First-principles data

AgMnIO6 in P312, trigonal by r2SCAN meta-GGA → conduction-band density-of-states effective mass 0.88 mₑ, effective density of states for electrons at T = 300 K 2.1e+19 cm^-3, ΔE to next CB (same spin) 0.59 eV, effective mass (holes) 1.5 mₑ, hole DOS effective mass 2.4 mₑ, effective density of states in the valence band at 300 K 9.4e+19 cm^-3